Calculated properties

| Compound | Symmetry | System | Theory | Remark | Result |
|---|---|---|---|---|---|
| fluorinated ZrO2(-111) (monoclinic, rearranged, with F) following O → 2 F substitution at 1.5 sites/nm² | - | surface unit cell of 1.33 nm² | RPBE//r2SCAN+rVV10 | a rebuilt layer, which a real surface needn't reach | shift of the vacuum level from the unmodified surface (against the potential deep in the slab) -0.44 eV |
| In-Ga-Zn oxide (amorphous, 1:3:2 metal atomic ratio) | - | O atom (bonded to 1 In and 3 Zn at 1.99 to 2.11 Å), quenched, defect-free, sample ID 5 | r2SCAN | such values missed their lab check; a learned potential made the glass | quadrupole coupling C_Q of ¹⁷O -2.62 MHz; field-gradient asymmetry η 0.53 |
| the reaction Rh(acac)3(g) + 24 N2O(g) → Rh(s) + 15 CO2(g) + 21/2 H2(g) + 24 N2(g) | - | acac: acetylacetonate | ωB97M-V with measured sublimation enthalpies | this method missed its lab check | reaction enthalpy at 298 K -70.87 eV |
| wurtzite Al0.67Sc0.33N doped with 8.33% Ga on the cation sites | - | film orientation (0001), biaxial strain -2%, one Al28Sc16Ga4N48 SQS, switching path: uniform, via layered hexagonal | LDA | not checked against measurements | switching barrier 347.0 meV per formula unit; energy of the reversed state relative to the start, with the dopants left in place 1.5 meV per formula unit |
| α-quartz SiO2 | No. 154 | Mg-for-Si substitution next to a Sn-for-Si substitution, net spin moment: 1 μB for charge -1, 0 μB for charge -2, metastable defect configuration for charge -2 | DD-r2SCAN | such values missed their lab check | relaxation energy (charge -1, from the geometry of charge -2) 1.46 eV; relaxation energy (charge -2, from the geometry of charge -1) 1.75 eV |
| clean TiSi2(001) with the C54 structure | - | tetrakis(dimethylamido)hafnium adsorbed on a full inhibitor layer of acetylacetone (enol) (bound by Hacac → C5H7O2* + H*; 2.6 per nm²), 1.57 nm² surface unit cell | rev-vdW-DF2//r2SCAN+rVV10 | not checked against measurements; the slab has a lower form | molecular adsorption energy (negative if bound) -0.50 eV |
| interstitial Ru impurity in carbon-doped silicon oxide (SiCOH) with 2 CH3 per 3 Si | - | -1 charge state, Fermi level at the middle of the gap, averaged over supercells using the most stable site in each | DD-PBE0 on r2SCAN geometries | not checked against measurements; the glass is a bond-switching model | solution energy (against a free Ru atom) 1.79 eV |
| zinc-blende GaAs | - | Al-for-Ga substitution, charge state q = 0 | PBEsol (partly with r2SCAN force constants) + T-matrix and Boltzmann transport | the same calculation in r2SCAN missed its lab check | lattice thermal conductivity at 300 K (1e17 defects/cm³) 35.9 W/(m K); lattice thermal conductivity at 300 K (1e18 defects/cm³) 35.9 W/(m K); lattice thermal conductivity at 300 K (1e19 defects/cm³) 35.4 W/(m K); lattice thermal conductivity at 300 K (1e20 defects/cm³) 32.1 W/(m K); lattice thermal conductivity at 300 K (1e21 defects/cm³) 20.7 W/(m K) |
| the gas-phase dissociation ZrCl2(OH) → ZrCl(OH) + Cl | - | - | r2SCAN-D4//ωB97X-D3(BJ) | not checked against measurements; a ground state's spin is unsure | bond dissociation energy at 0 K 5.37 eV |
| tetragonal (P42/nmc) Hf0.5Zr0.5O2 with Al on 6.25% of the cation sites and Ta on 6.25% of the cation sites | - | stress-free, one quasi-random Hf14Zr14Al2Ta2O64 cell | HSE06 | not checked against measurements; the tetragonal cell is distorted, and is tetragonal only on average | calculated band gap (counting any defect levels) 5.57 eV |
| the gas-phase dissociative electron attachment e⁻ + AlF(NH2)2 → AlF(NH2)⁻ + NH2 | - | - | r2SCAN-D4//ωB97X-D3(BJ) | not checked against measurements | thermochemical threshold energy at 0 K 3.07 eV |
| Al2O3 layer on the (110) surface of In0.5Ga0.5As | - | mean line of the regular O atoms inside the amorphous Al2O3 in a stack | PBEsol ΔSCF on HSE06 geometries | one small model of the interface; the alloy is an ordered stand-in | core-level O 1s binding energy (from the valence band maximum of In0.5Ga0.5As, calibrated to one measured line) 532.57 eV |